Simulation summary

When Ga1 Sc1 Y1 [P4/nmm] is calculated with MACE-MPA-0 (machine-learned potential), the single-crystal elastic constant C44 is 35.31 GPa, the ν_H is 0.272, the longitudinal acoustic velocity (polycrystalline average) is 4.579 km s⁻¹, the aggregate shear-wave velocity V_S is 2.562 km s⁻¹ and the Debye temperature from elastic constants is 293.1 K. When HgTe [F-43m] (+2% uniaxial strain along [111]) is calculated with GGA-PBEsol, the lowest q = 0 optical phonon frequency ν_opt (minus sign if imaginary) is 105.3 1/cm. When Hf2 In1 Ta1 [P4/mmm] is calculated with HSE06 hybrid DFT (remark: without LO-TO splitting), the highest optical phonon frequency at Γ is 166 1/cm. We ran TASK on CsAcSe2 [P63/mmc] and found that its computed minimum vertical band gap is 4.211 eV. We ran MACE-MPA-0 (machine-learned potential) on Ca2Cu2AsSb [P-6m2] (-1.2% biaxial strain in the (10-10) plane) and found that its lowest q = 0 optical phonon frequency ν_opt (minus sign if imaginary) is 52.67 1/cm. We ran AM05 on Mo1 O8 Ta2 [Cmm2] and found that its computed minimum vertical band gap is 1.609 eV. When La1 Na1 O1 Se1 [P4/nmm] is calculated with BEEF-vdW, the computed band-gap energy is 2.79 eV. We ran vdW-DF2 on Ge1 Re1 Rh1 Ru1 [F-43m] and found that its volume is 15.9 Å3/atom.